| Formula | Symmetry | Case | Theory | Remark | Result |
|---|---|---|---|---|---|
| Pd_6 on TiN(111):O, with O in all sites of the next N layer | - | lowest-energy structure found, unreacted with the surface | DFT-PBEsol | the same calculation in r2SCAN+rVV10 missed its lab check; an idealized termination | energy gain per atom on clustering of isolated adatoms (positive if clustering is favourable) 0.91 eV; single-atom removal energy, referenced to an isolated adatom on the surface 1.50 eV; ΔE per atom relative to bulk metal 1.77 eV; average binding energy per atom of the supported cluster, free-atom reference (positive = bound) 2.68 eV; energy required to break up into separate 4- and 2-atom clusters on the surface 2.33 eV; energy required to break up into separate 3- and 3-atom clusters on the surface 3.39 eV |
| non-crystalline SiO$_{2}$ carrying 4.1 OH per nm² of surface | - | Br atom (in Br2Ti; bonded to Ti; one of 2 alike) of the adsorbed product of the step O-H* + O-TiBr3* → (O)2TiBr2* + HBr (earlier: TiBr4 binds at O-H and loses Br as HBr), surface coverage 0.69 nm⁻² | PBEsol ΔSCF on r²SCAN+rVV10 geometries | not checked against measurements; one small patch, and a learned potential made the glass; the surface is metastable, as it has a lower form; the product may have lower forms | Br 3d5/2 core-electron binding energy shift (ΔCEBE) relative to Br bound to Ti in an isolated TiBr$_{4}$ molecule -0.89 eV |
| amorphous In-Ga-O with In:Ga = 3:1 | - | O atom (bonded to 3 In and 1 Ga at 1.91 to 2.52 Å), defect-free, melt-quenched sample 8 | LAK on r²SCAN geometries | such values missed their lab check; a learned potential made the glass | NQCC C_Q for ¹⁷O -1.87 MHz |
| Si$_{2}$Zr | Cmcm | In impurity, chemical potentials bounded by the elemental phases or spontaneous vacancy formation, competing compounds not considered | PBEsol on r²SCAN geometries | the same calculation in r2SCAN missed its lab check | equilibrium activation energy Q for diffusion via Si vacancies in the Zr-rich limit, measured from its lowest-energy site 1.12 eV; equilibrium activation energy for diffusion by the Si vacancy mechanism, relative to its most stable site (Si-rich limit) 2.26 eV |
| nitrogen substituting for oxygen in amorphous indium zinc oxide with In:Zn = 5:1 | - | in place of an O atom that had three In nearest neighbors at 2.04, 2.07 and 2.11 Å | hybrid DFT (HSE06) | a learned potential made the glass; not checked against measurements, and a related check on crystals missed; a single hole may be bound too weakly; one site in one model; includes a lasting rearrangement of the glass | trap depth E$_{c}$ − E$_{t}$ (0/-) -0.10 eV; trap level E$_{t}$ − E$_{v}$ (0/-) 1.95 eV |
| single Cu adatom at a triangular-microfacet step edge (B step) on the (111) face of Ni | - | - | r²SCAN+rVV10 | - | adsorption energy difference between the foot of the step and the terrace (step minus terrace, negative if the step is favored) -0.708 eV |
| a shorted capacitor of wurtzite Zn0.67Mg0.33O (0001) between Si-ended CoSi2(111) electrodes | - | 8 cation planes thick, ordered alloy with zigzag chains of the rarer cation, fluorite-type CoSi2 strained to fit the film, single domain | r²SCAN+rVV10 | not checked against measurements; an electrode reconstructed; an interface reacted; a band edge is near the Fermi level in r2SCAN+rVV10, so carriers may spill into the film | fraction of the bulk out-of-plane polarization retained at the center of the film 101 % |
| Ir | Fm$\bar{3}$m | (111) cleavage through a layer of substitutional S on Ir sites, 3.91 S atoms/nm² (1 per 4 primitive surface cells), charge-neutral supercell, cleaved between atomic layers 2.22 Å apart | RPBE on rescaled r²SCAN geometries | not checked against measurements | change in rigid work of separation per S atom relative to the pure crystal -1.51 eV; ideal cleavage strength (rigid separation, estimated at the opening where the r2SCAN stress peaks) 28.8 GPa; relative change in cohesive strength vs. the pure crystal (estimated at the r2SCAN peak-stress separation) -22.7 % |